Calculated properties

formula	symmetry	functional	E_f [eV per atom]
TiAuGa2	Cmcm, no. 63	r2SCAN	-0.35
InPuO4(OH)2	P-1, no. 2	r2SCAN+U	-1.77
Y2PdGa	P4/mmm, no. 123	r2SCAN	-0.77
Ta6NiRh5	Immm	r2SCAN	-0.44
BaCuSn	C2/m, no. 12	r2SCAN	-0.47
Ba10CaY4Cu15O35	P-1, no. 2	r2SCAN	-2.01
C6H8N2O4S	P21/m, no. 11	r2SCAN+rVV10	-0.49
Ba2In15Sn2	R-3m, no. 166	r2SCAN	-0.18
NbNiAu	C2/m, no. 12	r2SCAN	-0.18
C4H7KO6	Cc, no. 9	r2SCAN+rVV10	-0.99
ZrVAt6	P-31m, no. 162	r2SCAN+rVV10	-0.72
C24H20N2O12	P-1, no. 2	r2SCAN+rVV10	-0.48